First-principles data

Within DD-r2SCAN, N on the O site (N(O)) in cubic MgO in Fm-3m, #225 (spin magnetic moments of 1 and 2 μB in charge states +2 and +1, respectively) (remark: one charge is never the lowest (negative U); one vibration describes it poorly; such values missed their lab check) is found to have an effective phonon frequency ħΩ for charge state +2 in the +2/+1 configuration coordinate diagram of 113 meV, a Huang-Rhys parameter for charge state +1, from the relaxed geometry of charge state +2 of 130, an effective phonon frequency ħΩ for charge state +1 in the +2/+1 configuration coordinate diagram of 45 meV and an emission FWHM at 0 K for electron capture in charge state +2 of 0.79 eV. Within r2SCAN, Mg on the Zr site (Mg(Zr)) in monoclinic ZrO2 in P2_1/c, #14 (spin magnetic moments of 0 and 1 μB in charge states 0 and -1, respectively) (remark: one charge is never the lowest (negative U); one vibration describes it poorly; such values missed their lab check) is found to have an effective phonon frequency ħΩ for charge state 0 in the 0/-1 configuration coordinate diagram of 82 meV and an effective phonon frequency ħΩ for charge state -1 in the 0/-1 configuration coordinate diagram of 34 meV. Within r2SCAN, the Ga vacancy adjacent to S on the As site (V(Ga)–S(As)) in zinc-blende GaAs in F-43m, #216 (spin magnetic moments of 2 and 1 μB in charge states 0 and -1, respectively) (remark: the spin is unsure; depends on the cell's size; such values missed their lab check) is found to have an effective phonon frequency ħΩ for charge state 0 in the 0/-1 configuration coordinate diagram of 8 meV, a reorganization energy in charge state -1, from the optimized geometry of charge state 0 of 0.07 eV, a Huang-Rhys parameter for charge state -1, from the relaxed geometry of charge state 0 of 4.7, an effective phonon frequency ħΩ for charge state -1 in the 0/-1 configuration coordinate diagram of 12 meV and an emission FWHM at 0 K for electron capture in charge state 0 of 0.09 eV. Within HSE06, the O vacancy (V(O)) in ceria (CeO2) (spin magnetic moments of 1 and 2 μB in charge states +1 and 0, respectively) (remark: such values missed their lab check) is found to have an effective phonon frequency ħΩ for charge state +1 in the +1/0 configuration coordinate diagram of 58 meV, a reorganization energy in charge state 0, from the optimized geometry of charge state +1 of 0.65 eV, a Huang-Rhys parameter for charge state 0, from the relaxed geometry of charge state +1 of 12 and an effective phonon frequency ħΩ for charge state 0 in the +1/0 configuration coordinate diagram of 52 meV.